First-principles data

At the transition-state theory on r²SCAN+rVV10 level, the reaction Ru(chd)(CO)3 → C9H7O3Ru* + H* (by C-H scission; Ru(chd)(CO)3 = tricarbonyl(1,3-cyclohexadiene)ruthenium) at a full inhibitor layer of butanethiol (bound by BuSH → C4H9S* + ½ H2; 5.7 per nm²) on Ru(0001) (clean surface) (1.57 nm² cell, gas at 10 Pa) (remark: not checked against measurements; from a constrained structure, not a true saddle; with estimated vibrations) shows a log10 of the prefactor of the reaction from the adsorbed state in s⁻¹ (250 °C) of 10.2 and a log10 of the rate constant of the reaction from the adsorbed state in s⁻¹ (250 °C) of -43.0.
At the transition-state theory on r²SCAN+rVV10 level, the reaction N-H* + HfCp2Me2 → N-Hf(C5H5)Me2* + CpH (HfCp2Me2 = bis(cyclopentadienyl)dimethylhafnium) on amorphous Si3N4 with 4.3 NH2 and 4.3 NH per nm² (1.16 nm² cell, gas at 10 Pa) (remark: this method missed its lab check on sticking probabilities; an approximate top, which may be no true saddle; its edge-sharing tetrahedra may be unusually reactive; one patch of a glass that a learned potential made; the slab has a lower form; with estimated vibrations) shows a log10 of the prefactor of the reaction from the adsorbed state in s⁻¹ (250 °C) of 11.9 and a log10 of the rate constant of the reaction from the adsorbed state in s⁻¹ (250 °C) of -6.6.
According to transition-state theory on r²SCAN+rVV10, the reaction O-H* + Hf(OtBu)4 → O-Hf(OtBu)3* + tBuOH (Hf(OtBu)4 = tetrakis(tert-butoxo)hafnium) at a full inhibitor layer of butylphosphonic acid (bound by BuPO3H2 + OH* → PC4H10O3* + H2O; 3.3 per nm²) on a-HfO2 with a surface OH coverage of 6.7 per nm² (1.19 nm² cell, gas at 10 Pa) (remark: not checked against measurements; crowded by its periodic images; from a constrained structure, not a true saddle; one patch of a glass that a learned potential made; other bonds change too; with estimated vibrations) has a log10 of the prefactor of the reaction from the adsorbed state in s⁻¹ (250 °C) of 8.8 and a log10 of the rate constant of the reaction from the adsorbed state in s⁻¹ (250 °C) of -56.7.
At the transition-state theory on r²SCAN+rVV10 level, the reaction [C5H4N]* + Mo(NtBu)2(NMe2)2 → NMe2* + [C5H4N]Mo(NtBu)2(NMe2)* (Mo(NtBu)2(NMe2)2 = bis(tert-butylimido)bis(dimethylamido)molybdenum) at a full inhibitor layer of pyridine (bound by pyridine → C5H4N* + ½ H2; 4.6 per nm²) on bare Mo(110) (1.54 nm² cell, gas at 10 Pa) (remark: not checked against measurements; from a constrained structure, not a true saddle; with estimated vibrations) shows a log10 of the prefactor of the reaction from the adsorbed state in s⁻¹ (250 °C) of 9.5 and a log10 of the rate constant of the reaction from the adsorbed state in s⁻¹ (250 °C) of -38.3.
According to transition-state theory on r²SCAN+rVV10, the reaction O-H* + Hf(MeCp)2Me(OMe) → O-Hf(MeCp)2(OMe)* + CH4 (Hf(MeCp)2Me(OMe) = methoxo(methyl)bis(methylcyclopentadienyl)hafnium) at a full inhibitor layer of butylphosphonic acid (bound by BuPO3H2 + OH* → PC4H10O3* + H2O; 3.4 per nm²), less one molecule per cell, on a-SiO2 with a surface OH coverage of 4.1 per nm² (1.45 nm² cell, gas at 10 Pa) (remark: not checked against measurements; a spectator ligand has slipped on or left its metal; one patch of a glass that a learned potential made; the slab has a lower form; with estimated vibrations) has a log10 of the prefactor of the reaction from the adsorbed state in s⁻¹ (250 °C) of 11.2 and a log10 of the rate constant of the reaction from the adsorbed state in s⁻¹ (250 °C) of -1.4.
At the transition-state theory on r²SCAN+rVV10 level, the reaction C3H9Si* + H2 → C3H10Si + H* at a full inhibitor layer of chlorotrimethylsilane (bound by SiMe3Cl + H* → SiC3H9* + HCl; 2.7 per nm²) on a-Al2O3 with a surface OH coverage of 7.2 per nm² (1.11 nm² cell, gas at 10 Pa) (remark: this method missed its lab check on layers' densities and losses; one patch of a glass that a learned potential made; the slab has a lower form; with estimated vibrations) shows a log10 of the prefactor of the reaction from the adsorbed state in s⁻¹ (250 °C) of 11.4 and a log10 of the rate constant of the reaction from the adsorbed state in s⁻¹ (250 °C) of -11.1.
At the transition-state theory on r²SCAN+rVV10 level, the reaction [C2H6N]* + AlMe2(OiPr) → Me* + [C2H6N]AlMe(OiPr) (AlMe2(OiPr) = isopropoxodimethylaluminium) at a full inhibitor layer of bis(dimethylamino)dimethylsilane (bound by SiMe2(NMe2)2 → SiC4H12N* + C2H6N*; 1.3 per nm²) on W(110) (clean surface) (1.48 nm² cell, gas at 10 Pa) (remark: not checked against measurements; from a constrained structure, not a true saddle; the top may be a constrained point on the way into the layer; with estimated vibrations) shows a log10 of the prefactor of the reaction from the adsorbed state in s⁻¹ (250 °C) of 12.1 and a log10 of the rate constant of the reaction from the adsorbed state in s⁻¹ (250 °C) of -0.4.
At the transition-state theory on r²SCAN+rVV10 level, the reaction Hf(NMe2)4 → Hf(NMe2)3* + NMe2* (Hf(NMe2)4 = tetrakis(dimethylamido)hafnium) at a full inhibitor layer of 3-hexyne (bound by hexyne → C6H9* + ½ H2; 2.7 per nm²) on Cu(111) (clean surface) (1.48 nm² cell, gas at 10 Pa) (remark: not checked against measurements; an unconfirmed saddle; with estimated vibrations) shows a log10 of the prefactor of the reaction from the adsorbed state in s⁻¹ (250 °C) of 9.9 and a log10 of the rate constant of the reaction from the adsorbed state in s⁻¹ (250 °C) of -9.7.
At the transition-state theory on r²SCAN+rVV10 level, the reaction Ru(tmm)(CO)3 → Ru(tmm)(CO)2* + CO (Ru(tmm)(CO)3 = tricarbonyl(trimethylenemethane)ruthenium) at a full inhibitor layer of acetylacetone (enol) (bound by Hacac + OH* → C5H7O2* + H2O; 3.0 per nm²) on monoclinic ZrO2(-111), hydroxylated (4.5 bridging OH per nm²) (1.33 nm² cell, gas at 10 Pa) (remark: not checked against measurements; from a constrained structure, not a true saddle; with estimated vibrations) shows a log10 of the prefactor of the reaction from the adsorbed state in s⁻¹ (250 °C) of 12.9 and a log10 of the rate constant of the reaction from the adsorbed state in s⁻¹ (250 °C) of -25.8.
At the transition-state theory on r²SCAN+rVV10 level, the reaction SiMe3(NEt2) → SiMe3* + NEt2* (SiMe3(NEt2) = (diethylamino)trimethylsilane) on bare TiN(100) surface (1.16 nm² cell, gas at 10 Pa) (remark: this method missed its lab check on sticking probabilities; with estimated vibrations) shows a log10 of the prefactor of the reaction from the adsorbed state in s⁻¹ (250 °C) of 12.2 and a log10 of the rate constant of the reaction from the adsorbed state in s⁻¹ (250 °C) of -0.7.